First-principles data

GGA-PBE predicts that hexagonal Zr3Mo4Mn6B [P6_3/mmc] has an E_form of 0.17 eV/atom.